Calculated properties

Compound  Case  Functional  Remark  a_iso(⁴⁵Sc) [MHz]  ⁴⁵Sc dipolar hyperfine coupling constant T (A∥ = a_iso + 2T) [MHz]
4H-SiC  Mg at the Si position next to Sc at the Si position (Mg_{Si}–Sc_{Si}), 4H polytype, charge +1, spin 2, on the hexagonal site of Si and the quasi-cubic site of Si, about Cs symmetry, nucleus: Sc with 5 C at 2.09 to 2.87 Å, part of the defect, 2.16 Å from the atom with the most spin  r2SCAN on HSE06 geometries  transition-metal guests' couplings missed their lab check; the ground state is unsure  27.0  7.55